{"compound": "TiNiSb", "space_group": "F-43m", "system": "neutral Ni vacancy, Ni-rich", "method": "DFT-r2SCAN", "formation energy [eV]": 0.53}
{"compound": "ZrMgN2", "space_group": "I41/amd", "system": "Ni dopant on a Zr site, growth conditions giving the lowest defect formation energy", "method": "r2SCAN with HSE06 band edges", "remark": "further charges may be stable", "formation energy with Fermi level at valence band top (charge 0) [eV]": 3.48, "formation energy with Fermi level at valence band top (charge -1) [eV]": 4.30, "formation energy with Fermi level at valence band top (charge -2) [eV]": 5.23}
{"compound": "sillenite TiBi12O20", "system": "(310) facet, Bi (out of Bi2O3) termination above half a plane of O, 3 O, half a plane of O, O, BiO3 (out of Bi2O3) and Bi2O, from the bulk band edges", "method": "DFT-r2SCAN", "ionization energy [eV]": 5.31}
{"compound": "Rh2LaGe2", "space_group": "I4/mmm", "system": "(001) facet, Ge termination above 2 Rh and, on the other side, La termination above Ge", "method": "DFT-r2SCAN", "mean surface energy [J/m²]": 1.16, "mean tensile surface stress averaged over directions [N/m]": 0.3}
{"compound": "Cu2Zn0.25Fe0.75GeS4", "space_group": "I-42m", "system": "random alloy", "method": "DFT-r2SCAN", "mixing energy [meV/atom]": -0.2, "interaction parameter [eV per shared site]": -0.010, "net spin moment [μB/atom]": 0.00, "density [g/cm³]": 4.35, "volume above Vegard's law [%]": -0.1}
{"compound": "CaIr2P2", "space_group": "P3221", "system": "(0001) surface, ending in P over CaIr, from the bulk band edges", "method": "DFT-HSE06", "electron affinity [eV]": 3.47}
{"compound": "Sr2GdO4", "space_group": "Pbam", "system": "(100) surface, ending in Gd over Sr", "method": "DFT-r2SCAN", "work function [eV]": 3.29}
{"compound": "Al2GaIr2NiZr3", "space_group": "Amm2", "system": "(010) facet, Ir termination above Zr", "method": "DFT-r2SCAN", "work function [eV]": 4.03}
{"compound": "PtAgO2", "space_group": "P2/m", "system": "H interstitial defect", "method": "DFT-HSE06", "transition level above valence band (+1/0) [eV]": 1.61, "transition level below conduction band (+1/0) [eV]": 0.04, "transition level above valence band (0/-1) [eV]": 1.61, "transition level below conduction band (0/-1) [eV]": 0.04}
{"compound": "Ra(OH)At·4H2O", "space_group": "P-1", "method": "DFT-HSE06", "calculated layer band gap [eV]": 4.49}
{"compound": "CaCuSF", "space_group": "P4/nmm", "system": "S vacancy", "method": "r2SCAN with HSE06 band edges", "remark": "further charges may be stable", "emission width at 300 K (hole capture at charge -1) [eV]": 0.47}
{"compound": "pyrochlore Pt2Nd2O7", "system": "(100) facet, half a plane of Nd2Pt2 termination above O, from the bulk band edges", "method": "DFT-HSE06", "remark": "4f levels left out", "ionization energy [eV]": 4.02}